{"formula": "non-crystalline Al2O3–Y2O3–ZrO2 (44.6 mol% Al2O3, 33.9 mol% Y2O3, 21.4 mol% ZrO2)", "xc": "r²SCAN+rVV10", "remark": "a learned potential made the glass", "density [g cm⁻³]": 4.32}
{"formula": "non-crystalline TiO2–Ta2O5 (75 mol% TiO2, 25 mol% Ta2O5)", "xc": "r²SCAN+rVV10", "remark": "a learned potential made the glass", "density [g cm⁻³]": 5.652, "elastic modulus [GPa]": 98.198, "mean cation coordination number": 5.564, "average bond length [Å]": 1.943, "ΔE_form [eV per atom]": -3.161}
{"formula": "non-crystalline Hf0.6Si0.4O0.8N0.8", "xc": "r²SCAN+rVV10", "remark": "a learned potential made the glass", "harmonic c_V at 500 K [J g⁻¹ K⁻¹]": 0.384, "harmonic c_V at 600 K [J g⁻¹ K⁻¹]": 0.403}
{"formula": "non-crystalline B2O3–Al2O3–TiO2–SiO2 (47.5 mol% B2O3, 16.4 mol% Al2O3, 19.7 mol% TiO2, 16.4 mol% SiO2)", "xc": "r²SCAN+rVV10", "remark": "a learned potential made the glass", "density [g cm⁻³]": 2.360, "elastic modulus [GPa]": 51.550, "mean cation coordination number": 3.662, "average bond length [Å]": 1.582, "ΔE_form [eV per atom]": -2.780}
{"formula": "non-crystalline B39H23N27Si11 (2.801 g/cc)", "xc": "r²SCAN+rVV10", "remark": "a learned potential made the glass", "elastic modulus [GPa]": 348.281, "average coordination number Z": 4.290, "average bond length [Å]": 1.693, "ΔE_form [eV per atom]": -0.349, "p [GPa]": 16.119}
{"formula": "non-crystalline H12Si88 (2.281 g/cc)", "xc": "r²SCAN+rVV10", "remark": "a learned potential made the glass; this method failed its lab check; its conductivities tend to be low", "κ_AF at 600 K [W/m·K]": 0.744}
{"formula": "non-crystalline In40O60", "case": "tungsten on the indium site", "xc": "HSE", "remark": "this method failed its lab check; a learned potential made the glass; only 2 of 5 sites gave a value", "site-to-site spread (1σ) of the (+3/+2) transition level above the valence band maximum [eV]": 0.10}
{"formula": "amorphous Si66Zr22Al12 oxynitride with 66% N", "xc": "r²SCAN+rVV10", "remark": "a learned potential made the glass", "electronic contribution to the dielectric constant": 4.22, "static dielectric constant": 12.0}
{"formula": "non-crystalline B0.5Si0.5O1.07N0.46", "xc": "r²SCAN+rVV10", "remark": "a learned potential made the glass; the cells have voids", "longitudinal wave velocity [km/s]": 6.61, "transverse sound speed c_T [km/s]": 3.72}
{"formula": "amorphous Hf55Lu40Si5 oxynitride with 50% N", "xc": "r²SCAN+rVV10", "remark": "a learned potential made the glass", "harmonic c_V at 500 K [J g⁻¹ K⁻¹]": 0.285, "harmonic c_V at 600 K [J g⁻¹ K⁻¹]": 0.294}
{"formula": "non-crystalline Si0.85Al0.15O0.77N0.77", "xc": "r²SCAN+rVV10", "remark": "a learned potential made the glass; this method failed its lab check; its conductivities tend to be low", "κ_AF at 600 K [W/m·K]": 1.50}
{"formula": "amorphous Zn66Ga34 oxide", "xc": "r²SCAN+rVV10", "remark": "a learned potential made the glass", "electronic contribution to the dielectric constant": 3.89, "static dielectric constant": 12.0}